Cd3Pb3Se2Te4 (Cm); optPBE-vdW (remark: doubtful: it includes the strain energy of another functional's geometry); enthalpy of formation -0.4 eV atom⁻¹